First-principles data

Within LAK on r²SCAN geometries, an O atom (neighbours Ga at 1.85 Å (which has 3 O), Zn at 2.04 Å (5 O), Zn at 2.06 Å (4 O), Zn at 2.09 Å (4 O); 2.77 Å from the defect) at an O vacancy (charge +1; the missing O was bonded to 2 In and 1 Ga; nearest metals Ga at 1.9 Å, In at 1.9 Å, In at 2.5 Å, Zn at 3.2 Å and In at 3.5 Å) in reduced-density amorphous InGaZnO4 (ρ = 5.53 g cm⁻³) (remark: not checked against measurements; a learned potential made the glass; this form is never the stable one in HSE06) is found to have an isotropic component of the ¹⁷O hyperfine tensor of -56.5 MHz, a smallest-magnitude ¹⁷O A-tensor principal component of -43.3 MHz, a principal value of A(¹⁷O) with the second-largest magnitude of -43.5 MHz and a principal ¹⁷O HFCC (largest in magnitude) of -82.6 MHz. The band of the torsion of OH bonded to Si (one mode per cell) at the reacting site after the step O-HfCl3* + N2H4 → O-HfCl2(NHNH2)* + HCl (earlier: HfCl4 binds at O-H and loses Cl as HCl) on hydroxylated α-cristobalite SiO2(101) (single silanols, 4.9 OH/nm²) (1.6 nm² surface cell) was studied in r²SCAN+rVV10 (remark: such values missed their lab check in r2SCAN+rVV10; the product may have lower forms), where its vibrational frequency in the harmonic approximation equals 775 cm⁻¹ and its harmonic frequency of the deuterated isotopologue (D replacing H) equals 563 cm⁻¹.